Q: What does DFT (PBEsol) give for Ga substituting for Zn in Cd2ZnTe3 (space group I-4m2) (1 in 5)?
A: The a-axis lattice constant is 4.511 angstrom, the lattice parameter c is 19.17 angstrom, the average of the 4 shortest interatomic distances from the doping site is 2.781 angstrom and the relative change in mean atomic volume is 1.350 %.

Q: What does DFT (r2SCAN) give for Ru5Rh2 (space group C2/m)?
A: The a-axis lattice constant is 8.883 angstrom, the b-axis length is 2.672 angstrom, the lattice parameter c is 8.054 angstrom, the density ρ is 12.42 g cm⁻³, the average nearest-neighbor distance ⟨d_NN⟩ is 2.652 angstrom and the conventional-cell β is 95.84 degrees.